* GdRhGa [P-62m]: MACE-MPA-0 (machine-learned potential) shear modulus (Hill average) 32.13 GPa, Young's modulus (Hill average) 86.26 GPa, elastic constant C11 122.6 GPa, elastic constant C12 61.82 GPa, elastic constant C13 83.13 GPa, elastic constant C33 123.7 GPa
* MgSnSe2 [P-6m2]: LDA density of states within about 0.2 eV of the Fermi level 0.052 states/eV per atom